Simulation summary

* pre-reactive complex for the protonolysis reaction Sn(CH₃O)₃(CH₃) + CH₃OH → Sn(CH₃O)₄ + CH₄ in the gas phase, spin singlet: ωB97X-D3(BJ) separation of the hydrogen and carbon atoms between which the reaction forms a bond 3.58 Å, H-C MBO (bond formed on reaction) 0.00